Calculated properties

compound, case, theory, rise of the N (at 86.74 fs) [Å], rise of the N (at 109.2 fs) [Å]
initially adsorbate-free Cu(111) slab with N added at an areal density of 6.1 nm⁻², "recoil ejection of N from the surface, single recoil event of 6.124 eV, N knocked outward at 0° to the surface normal, starting 0.16 Å below the highest atom, 4 N-Cu bonds to the substrate, 0.66 nm² supercell at 0 K", r2SCAN molecular dynamics, 3.53, 4.01